1. (101)-oriented alpha-cristobalite SiO2 with 4.9 Q3 Si-OH surface sites per nm², band of the bend of CH bonded to two C and Ru (mixed with the C-C stretch of CH bonded to two C and Ru; wag of CH2 bonded to two C; the 2nd highest in wavenumber of 5 such; one mode per cell) at the reacting site after the step O-H* + Ru(EtCp)(dmpd) → O-Ru(EtCp)* + Hdmpd (dmpd = 2,4-dimethylpentadienyl), 1.6 nm² cell: rev-vdW-DF2 (remark: not checked against measurements; the product may have lower forms) integrated IR absorption intensity per cell, polarised along the surface normal 2.2 km/mol
2. clean Si(111)-2×2 with adatoms, band of the symmetric Si-H stretch of SiH2 bonded to Cl and Si (one mode per cell) at the reacting site after the step SiH2Cl2(g) → SiH2Cl* + Cl* (at an adatom and the nearest rest atom (bare Si and bare Si)), 1.5 nm² cell: rev-vdW-DF2 (remark: not checked against measurements; the product may have lower forms) integrated IR absorption intensity per cell, polarised along the surface normal 7.5 km/mol